When a Zr atom occupying a Sr lattice site (Zr_Sr) in Sr2NiZn2P3 (space group P6_3/mmc) (site fraction 1/12) is calculated with PBEsol (remark: doubtful), the cell spin magnetic moment is 0.000 μB and the largest on-site spin moment is 0.000 μB.

We ran BEEF-vdW on Te substituting for I in BeZnI4 (space group C2) (1 in 24) and found that its cell spin magnetic moment is 1.002 μB and its largest on-site spin moment is 0.419 μB.

We ran PBEsol on a Ga atom occupying a Pb lattice site (Ga_Pb) in BaPbHf2O6 (space group Amm2) (site fraction 1/4) and found that its cell spin magnetic moment is 1 μB and its largest on-site spin moment is 0.214 μB.

We ran r2SCAN+D3(BJ) on an In atom occupying a Mg lattice site (In_Mg) (site 2 of 2) in Mg3V2O8 (space group Cmce) (site fraction 1/6) and found that its cell spin magnetic moment is 1 μB and its largest on-site spin moment is 0.369 μB.

We ran r2SCAN on a neutral missing As atom (V_As) (site 1 of 2) in Ga3NPAs (space group P3m1) (periodic cell with 36 atoms) (remark: doubtful: the moment doesn't fit the electron count, so bands are partly filled on this k-mesh) and found that its cell spin magnetic moment is 1.111 μB and its largest on-site spin moment is 0.185 μB.

We ran HSE06 on an Ir atom occupying a Cd lattice site (Ir_Cd) in wurtzite CdTe (space group P6_3mc) (site fraction 1/18) and found that its cell spin magnetic moment is 3 μB and its largest on-site spin moment is 1.640 μB.

We ran r2SCAN+D3(BJ) on an As atom occupying a Se lattice site (As_Se) (next to 1 Cu and 1 Nb) in KCu2NbSe4 (space group Pm) (site fraction 1/16) and found that its cell spin magnetic moment is 1 μB and its largest on-site spin moment is 0.268 μB.

We ran r2SCAN+D3(BJ) on an Ag atom occupying a Ca lattice site (Ag_Ca) in CaMgVO4F (space group C2/c) (site fraction 1/4) and found that its cell spin magnetic moment is 1 μB and its largest on-site spin moment is 0.486 μB.

When a Sc atom occupying a Ca lattice site (Sc_Ca) in Ca3UO6 (space group R-3) (site fraction 1/12) is calculated with r2SCAN, the cell spin magnetic moment is 1 μB and the largest on-site spin moment is 0.384 μB.

When neutral Ga on the P site (Ga_P) (site 2 of 2) in GaAl5P3Sb3 (space group Pmm2) (periodic cell with 24 atoms) is calculated with r2SCAN (remark: doubtful: the moment doesn't fit the electron count, so bands are partly filled on this k-mesh), the cell spin magnetic moment is 0.536 μB and the largest on-site spin moment is 0.080 μB.

We ran OFR2 on a neutral missing Mg atom (V_Mg) (site 4 of 4) in Mg7ZnO8 (space group P4/mmm) (periodic cell with 32 atoms) and found that its cell spin magnetic moment is 1.998 μB and its largest on-site spin moment is 0.173 μB.

We ran PBEsol+U on a vanadium atom occupying a Sn lattice site in Sr2SnO4 (space group P4_2/ncm) (site fraction 1/4) and found that its cell spin magnetic moment is 1 μB and its largest on-site spin moment is 1.002 μB.

We ran PBEsol on a Be atom occupying a Fe lattice site (Be_Fe) in rhombohedral BiFeO3 (site fraction 1/8) and found that its cell spin magnetic moment is 4 μB and its largest on-site spin moment is 3.507 μB.

When a Sc atom occupying a Ca lattice site (Sc_Ca) in rocksalt CaO (space group Fm-3m) (site fraction 1/16) is calculated with r2SCAN+D3(BJ)-ATM (remark: doubtful: the moment doesn't fit the electron count, so bands are partly filled on this k-mesh), the cell spin magnetic moment is 0.778 μB and the largest on-site spin moment is 0.145 μB.

When a neutral missing O atom (Va_O) (site 3 of 3) in VAl4O7 (space group Cmcm) (periodic cell with 24 atoms) is calculated with PBEsol, the cell spin magnetic moment is 6 μB and the largest on-site spin moment is 2.254 μB.

When a neutral Li interstitial (Li_i) in PbFCl-type YOCl (periodic cell with 24 atoms) is calculated with PBEsol, the cell spin magnetic moment is 0.910 μB and the largest on-site spin moment is 0.097 μB.

When an Au atom occupying a Zr lattice site (Au_Zr) in BaZrO3 (space group I4/mcm) (site fraction 1/8) is calculated with mBEEF (remark: doubtful), the cell spin magnetic moment is 0.112 μB and the largest on-site spin moment is 0.049 μB.

When Zr substituting for V (site 1 of 2) in monoclinic InVO4 (space group C2/m) (1 in 4) is calculated with MS1, the cell spin magnetic moment is 1 μB and the largest on-site spin moment is 0.438 μB.

When a Cl atom occupying an O lattice site (Cl_O) in Rb3IrO4 (space group I4/mmm) (doped with 6.25% chlorine) is calculated with r2SCAN+D3(BJ)-ATM, the cell spin magnetic moment is 7.01 μB and the largest on-site spin moment is 0.788 μB.

When an Ag atom occupying a Mn lattice site (Ag_Mn) in MnGaGe (space group P4/nmm) (site fraction 1/8) is calculated with LDA (remark: doubtful), the cell spin magnetic moment is 6.96 μB.

We ran r2SCAN on a vanadium atom occupying a Ti lattice site in Ag3TiF7 (space group R3m) (site fraction 1/4) and found that its cell spin magnetic moment is 1 μB and its largest on-site spin moment is 0.941 μB.

We ran PBEsol on In substituting for Sn (next to 5 S and 1 Te) in Sn4S6SeTe (space group Cm) (1 in 8) (remark: doubtful: the moment doesn't fit the electron count, so bands are partly filled on this k-mesh) and found that its cell spin magnetic moment is 0.800 μB and its largest on-site spin moment is 0.296 μB.

When a neutral missing Ce atom (V_Ce) in CeN (space group Fm-3m) (periodic cell with 32 atoms) is calculated with OFR2 (remark: doubtful: the cells may be in different spin or electronic states, so their differences needn't come from the stated change), the cell spin magnetic moment is 6.831 μB.

When an I atom occupying a Se lattice site (I_Se) in CeSeH (space group P6_3/mmc) (site fraction 1/8) is calculated with HSE06, the cell spin magnetic moment is 8.884 μB and the largest on-site spin moment is 0.940 μB.